BaCdPF (P4/nmm) by DFT (r2SCAN) -> NN Ba–F separation 2.64 Å, NN Cd–P separation 2.70 Å
Ag₃(PF₆)F₂ (C222) by r²SCAN+rVV10 -> NN P–F separation 1.60 Å, NN Ag–F separation 2.13 Å
YCuZnAs₂ (P3m1) by DFT (r2SCAN) -> NN Cu–As separation 2.47 Å, NN Zn–As separation 2.47 Å, NN Y–As separation 2.85 Å
Bi₃In₃Se₈ (R3̄m) by r²SCAN+rVV10 -> NN In–Se separation 2.67 Å, NN Bi–Se separation 2.94 Å